compound	space group	case	functional	result
MoCo8	I4/mmm	-	DFT-r2SCAN	density of states within about 0.4 eV of the Fermi level 1.000 states/eV per atom; spin polarisation near the Fermi level -28.19 %; largest spin moment on one atom 1.801 μB
orthorhombic AuAl	#62	Fe-on-Au substitution, 6.25% Fe-doped	AM05	density of states within about 0.4 eV of the Fermi level 0.281 states/eV per atom; spin polarisation near the Fermi level -16.74 %; largest spin moment on one atom 1.515 μB
Mg5CuZn4	P4/mmm	neutral Zn vacancy (8-fold site), 40-atom cell	DFT-PBEsol	density of states within about 0.4 eV of the Fermi level 0.311 states/eV per atom
Ba2Au4AgGa3	P-4m2	Li substituting for Ga (4-fold site), 1 in 12	DFT-r2SCAN	density of states within about 0.4 eV of the Fermi level 0.469 states/eV per atom
orthorhombic lanthanum titanium trioxide	#62	Cd-on-La substitution, 12.5% Cd-doped	rev-vdW-DF2	density of states within about 0.4 eV of the Fermi level 0.399 states/eV per atom
monoclinic WSn₃S₅Se₃	#8	-	HISS	density of states within about 0.4 eV of the Fermi level 0.307 states/eV per atom
tetragonal RuCoNiAl₃	#99	Sn-on-Al substitution (next to 6 Al, 4 Co and 4 Ni), substitution level 1/12	DFT-HSE06	density of states within about 0.4 eV of the Fermi level 0.268 states/eV per atom; spin polarisation near the Fermi level 3.22 %; net spin moment of the cell 3.663 μB; largest spin moment on one atom 1.275 μB
rhombohedral Pb₄S₇O	#146	-	MS2	density of states within about 0.4 eV of the Fermi level 0.433 states/eV per atom
L12 NbRu₃	#221	-	optB88-vdW	density of states within about 0.4 eV of the Fermi level 1.115 states/eV per atom
Mg4In3	P63/m	-	TM	density of states within about 0.4 eV of the Fermi level 0.406 states/eV per atom
CaZn4Si3	P4/mmm	neutral Si interstitial, 32-atom cell	PBEsol+D3(BJ)	density of states within about 0.4 eV of the Fermi level 0.238 states/eV per atom
hexagonal MoNi₃	#194	Re-on-Mo substitution, substitution level 1/6	DFT-r2SCAN	density of states within about 0.4 eV of the Fermi level 1.054 states/eV per atom